First-principles data

formula  space group  measured  theory  result
ThPb  P213, No. 198  ThPb (tetragonal, related to α-ThSi2, I41/amd): density 12.51 g/cm³ (X-ray density, X-ray powder diffraction)  DFT (r2SCAN)  ρ_calc 11.54 g/cc; decomposition energy ΔE_d (compound minus competing phases) 204 meV/atom; atomization energy per atom 4.66 eV atom⁻¹; electronic DOS g(E_F) 1.04 per eV per atom
Ca2PbI6  P-3m1, No. 164  -  r2SCAN+rVV10  Debye average elastic wave velocity (v_m) 1.38 km s⁻¹; highest acoustic velocity v_max over all propagation directions 2.61 km s⁻¹; minimum acoustic velocity v_min over all propagation directions 1.00 km s⁻¹; polycrystalline acoustic impedance 10.7 MRayl; Cahill–Watson–Pohl κ_L,min at room temperature 0.22 W/m-K